First-principles data

* Na2CaHfTe4 in P2/m, No. 10, -0.8% (001) biaxial strain: PET-OMAD-S (machine-learned potential) lowest optical phonon at the zone centre (negative if imaginary) 46.26 cm⁻¹
* CuAl in Pnma, on the lattice of AuAl: PET-OMat-S (machine-learned potential) lowest optical phonon at the zone centre (negative if imaginary) 46.37 cm⁻¹
* Ca2ZrFeO6 in Fm-3m, No. 225, using the Ba2ZrFeO6 cell parameters: GGA-PBEsol (remark: doubtful) lowest optical phonon at the zone centre (negative if imaginary) -158.4 cm⁻¹
* ordered MgSe0.5Te0.5 in I-42d, No. 122, at 1.5 GPa: r²SCAN lowest optical phonon at the zone centre (negative if imaginary) 63.77 cm⁻¹, mean lattice thermal conductivity at 300 K 9.763 W/(m K), lattice thermal conductivity across the c axis at 300 K 9.926 W/(m K), lattice thermal conductivity along the c axis at 300 K 9.437 W/(m K), mean lattice thermal conductivity at 300 K with a single isotope of each element 10.21 W/(m K)
* In4PBi3 in P-43m: SG4 lowest optical phonon at the zone centre (negative if imaginary) 19.14 cm⁻¹
* NbAl4 in R-3m, No. 166: GGA-PBEsol lowest optical phonon at the zone centre (negative if imaginary) 89.05 cm⁻¹, resistivity from phonons at 300 K (in the basal plane) 13.27 μΩ cm, resistivity from phonons at 300 K (along c) 23.60 μΩ cm, electron-phonon coupling constant λ 0.659, electrons' mean free path at 300 K 6.293 nm
* CuAu-ordered GaAlAs2 in P-4m2, at 1 GPa: GGA-PBEsol lowest optical phonon at the zone centre (negative if imaginary) 80.75 cm⁻¹, mean lattice thermal conductivity at 300 K 36.89 W/(m K), lattice thermal conductivity across the c axis at 300 K 38.80 W/(m K), lattice thermal conductivity along the c axis at 300 K 33.09 W/(m K), mean lattice thermal conductivity at 300 K with a single isotope of each element 37.39 W/(m K); vs lab value: Al0.5Ga0.5As (alloy, F-43m) at ambient pressure: thermal conductivity = 11 W/(m K) (alloy)
* Td-tungsten diselenide in Pmn21, No. 31: r²SCAN+D3(BJ) lowest optical phonon at the zone centre (negative if imaginary) 10.34 cm⁻¹
* Lu4SnC2Sb in P-6m2, No. 187: GGA-PBEsol lowest optical phonon at the zone centre (negative if imaginary) 40.54 cm⁻¹
* K3RbCdAs2 in R3m, No. 160: GGA-PBEsol lowest optical phonon at the zone centre (negative if imaginary) 35.67 cm⁻¹
* δ-gallium selenide, uniaxial [1-100] strain of +2%: r²SCAN+D3(BJ) lowest optical phonon at the zone centre (negative if imaginary) 12.02 cm⁻¹
* ordered In0.6Al0.4P0.4Sb0.6 in R3m, No. 160, under biaxial strain of +3% in the (0001) plane, other dimensions fixed: SevenNet-0 (machine-learned potential) lowest optical phonon at the zone centre (negative if imaginary) 28.01 cm⁻¹
* CoGeN2 in P63/mmc, No. 194: GGA-PBEsol lowest optical phonon at the zone centre (negative if imaginary) 68.25 cm⁻¹
* VCoSi in P63mc: GGA-PBEsol lowest optical phonon at the zone centre (negative if imaginary) 169.8 cm⁻¹
* ordered Ge0.25Si0.75 in P3m1, No. 156, at 2 GPa: GGA-PBEsol lowest optical phonon at the zone centre (negative if imaginary) 77.04 cm⁻¹, mean lattice thermal conductivity at 300 K 63.62 W/(m K), lattice thermal conductivity across the c axis at 300 K 71.58 W/(m K), mean lattice thermal conductivity at 300 K with a single isotope of each element 71.25 W/(m K); vs lab value: Ge0.25Si0.75 (alloy, amorphous): thermal conductivity = 0.76 W/(m K) (298 K, sputtered film, out-of-plane), thermal conductivity = 0.76 W/(m K) (298 K, cross-plane, sputtered film)
* antiperovskite Mn3AgN in Pm-3m, No. 221: r²SCAN (remark: not the ground state) lowest optical phonon at the zone centre (negative if imaginary) 149.6 cm⁻¹
* ZnAl2O4 spinel in Fd-3m: r²SCAN lowest optical phonon at the zone centre (negative if imaginary) 193.4 cm⁻¹, mean electronic relative permittivity 3.223, long-wavelength refractive index (mean over directions) 1.795, birefringence (extraordinary less ordinary index) 0.000; vs lab value: refractive index = 1.807 (gahnite, at 589 nm)
* SnSbAsO6 in P312, No. 149: MACE-MPA-0 (machine-learned potential) lowest optical phonon at the zone centre (negative if imaginary) 69.91 cm⁻¹
* BaPdAs in P-6m2, No. 187: HSE lowest optical phonon at the zone centre (negative if imaginary) 85.09 cm⁻¹
* InGa3PSb3 in Cm: r²SCAN lowest optical phonon at the zone centre (negative if imaginary) -42.13 cm⁻¹
* Ga3B4P7 in I-4m2, at 3 GPa: HSE lowest optical phonon at the zone centre (negative if imaginary) 86.03 cm⁻¹
* LiHgBiF6 in P3, No. 143: r²SCAN lowest optical phonon at the zone centre (negative if imaginary) 50.44 cm⁻¹, mean electronic relative permittivity 3.194, long-wavelength refractive index (mean over directions) 1.787, birefringence (extraordinary less ordinary index) 0.041
* SrLu2S2H4 in I4/mmm, +0.5% uniaxial strain along [100]: GGA-PBEsol lowest optical phonon at the zone centre (negative if imaginary) 70.71 cm⁻¹
* In3Al3P2Sb4 in P3m1, No. 156, at 6 GPa: r²SCAN lowest optical phonon at the zone centre (negative if imaginary) 25.31 cm⁻¹